DFT results

According to HSE, Fe on Si's site in alpha-quartz SiO2 in P3221 (charge -2, spin 2, about C2 symmetry, nucleus: O with 2 Si at 1.60 to 1.61 Å, 3.54 Å from the atom with the most spin, mean of 2 alike) has a ¹⁷O A_iso of -0.05 MHz, an anisotropic ¹⁷O hyperfine coupling constant b (A∥ = a + 2b) of -0.24 MHz, a nuclear quadrupole coupling constant of ¹⁷O of -5.72 MHz, an asymmetry of the EFG tensor of 0.11 and a net spin within the atom's Voronoi cell of 0.001 electrons.
At the PBEsol on HSE06 geometries level, O-site N next to Hf-site Al in m-HfO2 (charge -1, spin 1/2, on the O site with 3 Hf at a mean 2.08 Å, about C1 symmetry, nucleus: O with 4 Hf at 2.12 to 2.27 Å, 3.03 Å from the atom with the most spin) (remark: this charge is never the stable one) shows a ¹⁷O A_iso of -4.46 MHz, an anisotropic ¹⁷O hyperfine coupling constant b (A∥ = a + 2b) of -2.38 MHz, a nuclear quadrupole coupling constant of ¹⁷O of -0.67 MHz and a net spin within the atom's Voronoi cell of 0.016 electrons.
According to r²SCAN on HSE06 geometries, an O vacancy next to Al-site Si in α-Al2O3 (charge 0, spin 1/2, about C1 symmetry, nucleus: O with 4 Al at 1.84 to 2.04 Å, 4.18 Å from the atom with the most spin) (remark: this charge is never the stable one; in a test radical the isotropic part was over 25% off the all-electron value) has a ¹⁷O A_iso of -60.2 MHz and an anisotropic ¹⁷O hyperfine coupling constant b (A∥ = a + 2b) of -5.79 MHz.